Simulation summary

formula, symmetry, method, D(EF) [per eV per atom]
Nb-V-Ir compound Nb4VIr5, P4/mmm, DFT (r2SCAN), 0.72
Hf-Zr-Mn-Bi compound Hf3Zr3MnBi2, P-62m, DFT (r2SCAN), 0.46
NiSiAsO, P4/nmm, DFT (r2SCAN), 0.49
YB, Cmcm, r2SCAN+rVV10, 0.61
Mn5GeB2, I4/mcm, DFT (r2SCAN), 0.57
Mg-Ga-Al compound Mg5Ga5Al2, C2/m, DFT (r2SCAN), 0.32
La-Pd-Zn compound LaPd4Zn6, P-6m2, DFT (r2SCAN), 0.34
Sc5S6 (scandium sulfide), C2/m, DFT (r2SCAN), 0.43
CrMnFeSb (chromium manganese iron antimonide), F-43m, DFT (r2SCAN), 0.28
Sc-Rh-Al compound ScRh5Al4, P4/mmm, DFT (r2SCAN), 0.28
Hf2Ta4Ga3C3 (hafnium tantalum gallium carbide), C2/c, DFT (r2SCAN), 0.26
Pd4Au3Sb (palladium gold antimonide), I4/mmm, DFT (r2SCAN), 0.33
RbNa2Te4, C2/c, r2SCAN+rVV10, 0.34
TbIrSi (terbium iridium silicide), Pnma, DFT (r2SCAN), 0.36
LaNi2Ge (lanthanum nickel germanide), P6_3/mmc, DFT (r2SCAN), 0.63
Pb3Pt2PdEu2La, Amm2, DFT (r2SCAN), 0.87
Sr3Ni2Ir7, R-3m, DFT (r2SCAN), 0.82
Fe-Ru-Ga compound FeRu5Ga4, P4/mmm, DFT (r2SCAN), 0.85
Sr3Co3N5 (strontium cobalt nitride), P-1, DFT (r2SCAN), 0.29
ordered PdIn0.25Ga0.75, R3, DFT (r2SCAN), 0.28
V-Mn-Fe compound VMnFe, P3m1, DFT (r2SCAN), 0.41
CoTi6N4 (cobalt titanium nitride), Cmcm, DFT (r2SCAN), 0.48
Sb2Se, C2/m, r2SCAN+rVV10, 0.32
La-Mg-Au-Zn compound La2MgAu3Zn4, P-4m2, DFT (r2SCAN), 0.59